DFT results

With PBE, we obtain for GeHf2O6 (space group C222) ((100) biaxial strain, ε∥ = +2%, ε⊥ = 0) an average nearest-neighbour interatomic distance of 1.868 Å, a shortest bond length from Ge to its first coordination sphere of 1.786 Å and a longest center-to-vertex distance in the Ge coordination polyhedron of 1.786 Å. Calculations on CoSnO3 (space group R-3) with PBEsol+U yield a total magnetic moment per atom of 0.0 μ_B/atom. Calculations on Hg2Cd2S3Se (space group P3m1) (-1.5% biaxial strain in the (11-20) plane, other dimensions held) with r2SCAN yield a total energy per atom referenced to zero strain of 5.279 meV atom⁻¹ and an average of the two in-plane principal stresses (tension taken as positive) of -1.999 GPa. With PBEsol, we obtain for SnGe2O6 (space group C222) (in the Ti2SnO6 lattice) an average nearest-neighbour interatomic distance of 1.803 Å and an average nearest-neighbor distance at the 4-coordinate Ge site of 1.783 Å.